The (010) surface of CaMgC4 in Cm (7.4 Å film) was studied in DFT (PBE), where its surface formation energy equals 0.36 J/m2.
Within MACE-MPA-0 (machine-learned potential), the (010) surface plane of Li₂NbO₆Ta in Amm2 (13.3 Å film) is found to have a surface formation energy of 0.29 J/m2.